Simulation summary

When LaAuIn5 (space group P4/mmm) is calculated with DFT (PBEsol), the K_0 is 65 GPa.
We ran hybrid DFT (HSE06) on ordered BaSe0.8Te0.2 (space group Immm) (at the lattice parameters of Pb5Se4Te) and found that its theoretical bandgap energy is 1.8 eV.
We ran r2SCAN+rVV10 on In2Ga4NP4As (space group P1) and found that its theoretical E_g^dir is 0.633 eV.
When CaNi4S8 (space group R-3m) is calculated with HSE03, the density of states N(E) averaged over approximately E_F ± 0.4 eV is 0.634 states/eV per atom.